Calculated properties

RPBE//rev-vdW-DF2 predicts that SiH₃Cl* → SiH₂Cl* + H* on Mo-precovered, Si-terminated tetragonal MoSi₂(112) (19.4 Mo/nm²) (1.24 nm² cell) (remark: an adsorbed state may be short-lived; it may split as it lands; the path may rise further; only an estimate, as no saddle converged) has a forward activation barrier from the adsorbed reactant of 0.24 eV.

optB88-vdW//rev-vdW-DF2 gives the bond scission of adsorbed CH₃CH₂CH₃ that gives CH₃CH₂CH₂* and H* on platinum (111) (remark: the same calculation in rev-vdW-DF2 missed its lab check) a forward activation barrier from the adsorbed reactant of 0.76 eV and an ETS relative to the gas-phase reactant of 0.25 eV.

RPBE//rev-vdW-DF2 gives MoOCl₄* → MoOCl₃* + Cl* on Mo(321) precovered with 5.4 Al/nm² (1.11 nm² cell) (remark: an adsorbed state may be short-lived; it may split as it lands; the top lies below the separated reactants or products) a forward activation barrier from the adsorbed reactant of -0.04 eV.

r2SCAN+rVV10//rev-vdW-DF2 predicts that the reaction Al(N(CH3)2)* → Al* + N(CH3)2* on Al/Cu-terminated η2-CuAl(001) (axes b < c < a) (remark: the same calculation in rev-vdW-DF2 missed its lab check) has a forward activation barrier from the adsorbed reactant of 1.20 eV.

rev-vdW-DF2 gives the reaction SiH3N(C(CH3)(NCH(CH3)2))(CH(CH3)2)* → iPr-amd* + SiH3* on Si-terminated NiSi2(111) (iPr-amd: N,N'-diisopropylacetamidinate) (remark: this method missed its lab check; a lower, chelated state may have been missed) a forward activation barrier from the adsorbed reactant of 0.34 eV.

optB88-vdW//rev-vdW-DF2 predicts that the reaction H2* → 2 H* on Si-terminated IrSi(011) (axes b < a < c) precovered with 7.6 Si per nm² (1.57 nm² cell) (remark: the same calculation in rev-vdW-DF2 missed its lab check on clean surfaces' barriers) has a forward activation barrier from the adsorbed reactant of 0.39 eV, a reverse activation barrier from the separately adsorbed products of 1.36 eV and an ETS relative to the gas-phase reactant of 0.30 eV.

RPBE//rev-vdW-DF2 gives the reaction Ta(Cp)* → Ta(cyclo[CCHCHCHCH])* + H* on Si-terminated TaSi2(10-12) precovered with 11.8 Si per nm² (1.53 nm² cell) a forward activation barrier from the adsorbed reactant of 2.18 eV, a reverse activation barrier from the separately adsorbed products of 1.78 eV and a transition-state energy relative to that on the clean surface, both referenced to the gas phase of 0.06 eV.

RPBE//rev-vdW-DF2 predicts that the conversion of adsorbed 1,3-cyclohexadiene into cyclo[CH₂CHCHCHCHCH]* and H* on Ru(0001) precovered with 2.0 CH₂CHCHCH₂/nm² (1.02 nm² cell, chd: 1,3-cyclohexadiene) (remark: the barrier may be too high, as the path starts above the reactants' lowest state) has a forward activation barrier from the adsorbed reactant of 0.39 eV and a transition-state energy relative to that on the clean surface, both referenced to the gas phase of 1.00 eV.